DFT results

At the HSE06 level, the complex formed by a substitutional N impurity at the O site and a substitutional Ta impurity at the Zr site (NO–TaZr) in m-ZrO2 (charge +1, spin 1/2, on the O site with 3 Zr at a mean 2.09 Å, about C1 symmetry, nucleus: O with 1 Ta at 1.93 Å and 2 Zr at 2.17 to 2.24 Å, 2.67 Å from the atom with the most spin) (remark: this charge is never the stable one) shows a spin-up minus spin-down p occupation in the atom's PAW sphere of 0.050 electrons.

According to RPBE, a supported Fe_2 cluster on bare TaC(100) (lowest-lying isomer found, unreacted with the support) (remark: the same calculation in r2SCAN+rVV10 missed its lab check) has an energy gain per atom on clustering of isolated adatoms (positive if clustering is favourable) of 0.46 eV, an energy to remove one atom from the cluster as an isolated adatom of 0.92 eV, an energy per atom relative to the bulk metal of 1.20 eV and an E_bind per atom, free-atom reference (positive = stable) of 3.07 eV.

At the ωB97M-V//ωB97X-D3(BJ) level, the gas-phase dissociative electron attachment e⁻ + Y(NMe2)2(OH) → Y(NMe2)2⁻ + OH (remark: not checked against measurements) shows a 0 K thermochemical threshold energy of 4.68 eV.

At the HSE06 on r2SCAN geometries (VASP) level, I replacing Se at the I2 fault, (0001) plane, in CdSe (space group #186) (net charge +1 e) (remark: not checked against measurements; uncertain by about 0.01 eV from the potential step across the fault) shows a dopant segregation energy at the site closest to the fault plane, taken from the side of the polar fault with the lower dopant energy, negative values meaning segregation is favored of 0.012 eV and a minimum segregation energy over sites near the planar fault, for the side of the polar fault on which the defect has the lower energy, negative if bound to the fault of -0.004 eV.